Calculated properties

formula; case; method; remark; ΔE(free molecule + empty glass → pre-reaction complex) [eV]
CaMgSi2O6 in the amorphous state; reaction Ca-O + H2O → Ca-OH + H-O of one molecule with one Ca-O bond, at one 2.24 Å bond picked for a low transition state, with the attacked Ca bonded to 5 O, and the leaving O to 1 Si, 1 Mg and 1 Ca at angles of 99° and 107° to the bond; PBE0-D3(BJ) on r2SCAN+rVV10 geometries; "not checked against measurements; a learned potential made the glass; other bonds change too; the search is unsure in glasses with a metal"; -0.77
PSG with a 1:8 P:Si atomic ratio (modeled as Si32P4O74); reaction P-O + NH3 → P-NH2 + H-O of one molecule with one P-O bond, at one 1.59 Å bond picked for a low transition state, with the attacked P bonded to 4 O, and the leaving O to 2 P at an angle of 132° to the bond; r2SCAN on r2SCAN+rVV10 geometries; "not checked against measurements; the glass is a bond-switching model"; -0.12
MgAl2O4 in the amorphous state; reaction Mg-O + H2O → Mg-OH + H-O of one molecule with one Mg-O bond, at one 2.2 Å bond picked as typical, with the attacked Mg bonded to 5 O, and the leaving O to 2 Al and 2 Mg at angles of 90°, 95° and 106° to the bond; r2SCAN on r2SCAN+rVV10 geometries; "not checked against measurements; a learned potential made the glass; other bonds change too; the search is unsure in glasses with a metal"; 1.08
GeS2 in the amorphous state; reaction S-S + HF → S-F + H-S of one molecule with one S-S bond, at one 2.05 Å bond picked for a low transition state and as typical, with the attacked S bonded to 1 S and 1 Ge, and the leaving S to 1 S and 1 Ge at an angle of 100° to the bond; PBE0-D3(BJ) on r2SCAN+rVV10 geometries; "not checked against measurements; a learned potential made the glass"; -0.29
hydrogen-free a-SiOC containing 9 at.% carbon (Si42C10O64 cell); reaction Si-O + H2O → Si-OH + H-O of one molecule with one Si-O bond, at one 1.61 Å bond picked as typical, with the attacked Si bonded to 4 O, and the leaving O to 2 Si at an angle of 129° to the bond; r2SCAN+rVV10; "not checked against measurements; the glass is a bond-switching model"; -0.47
amorphous carbon-doped silicon oxide (SiCOH) with a methyl/Si molar ratio of one third (represented by Si30C10O55H30); reaction Si-CH3 + HF → Si-F + CH4 of one molecule with one Si-CH3 bond, at one 1.83 Å bond picked as typical, with the attacked Si bonded to 3 O and 1 C, and the leaving C to 3 H and 1 Si at angles of 110°, 110° and 112° to the bond; rev-vdW-DF2 on r2SCAN+rVV10 geometries; "not checked against measurements; the glass is a bond-switching model"; -0.41
amorphous silicon nitride with 20 at.% incorporated H (SiN:H, simulated as Si44N62H26); reaction Si-N + H2S → Si-SH + H-N of one molecule with one Si-N bond, at one 1.75 Å bond picked as typical, with the attacked Si bonded to 4 N, and the leaving N to 3 Si at angles of 112° and 124° to the bond; rev-vdW-DF2 on r2SCAN+rVV10 geometries; "not checked against measurements; the glass is a bond-switching model"; 0.91
Si30B8O72 glass (a borosilicate with cation ratio B:Si = 4:15); reaction B-O + HF → B-F + H-O of one molecule with one B-O bond, at one 1.38 Å bond picked for a low product, with the attacked B bonded to 3 O, and the leaving O to 2 B at an angle of 130° to the bond; r2SCAN+rVV10; "not checked against measurements; the glass is a bond-switching model"; -0.45
hydrogenated amorphous silicon carbonitride (SiCN:H) with 39% H (modelled as Si36N22C28H54); reaction Si-CH3 + NH3 → Si-NH2 + CH4 of one molecule with one Si-CH3 bond, at one 1.86 Å bond picked for a low transition state, with the attacked Si bonded to 2 N and 2 C, and the leaving C to 3 H and 1 Si at angles of 110°, 111° and 112° to the bond; r2SCAN on r2SCAN+rVV10 geometries; "not checked against measurements; the glass is a bond-switching model"; -0.17
a-SiOCN containing 11 at.% H (Si40O40N18C10H14 cell); reaction Si-C + HF → Si-F + H-C of one molecule with one Si-C bond, at one 1.84 Å bond picked as typical, with the attacked Si bonded to 1 O and 3 C, and the leaving C to 2 H and 2 Si at angles of 105°, 109° and 114° to the bond; r2SCAN on r2SCAN+rVV10 geometries; "not checked against measurements; the glass is a bond-switching model"; 0.69
amorphous SiOₓ with x = 1.5 (modelled as Si44O66); reaction Si-Si + NH3 → Si-NH2 + H-Si of one molecule with one Si-Si bond, at one 2.34 Å bond picked as typical, with the attacked Si bonded to 2 O and 2 Si, and the leaving Si to 4 Si at angles of 96°, 97° and 104° to the bond; rev-vdW-DF2 on r2SCAN+rVV10 geometries; "not checked against measurements; the glass is a bond-switching model; other bonds change too"; -0.62
Si40C44H60 model of a-SiC:H at 42 at% H; reaction Si-CH3 + NH3 → Si-NH2 + CH4 of one molecule with one Si-CH3 bond, at one 1.85 Å bond picked for a low transition state, with the attacked Si bonded to 4 C, and the leaving C to 3 H and 1 Si at angles of 105°, 111° and 116° to the bond; PBE0-D3(BJ) on r2SCAN+rVV10 geometries; "not checked against measurements; the glass is a bond-switching model"; -0.23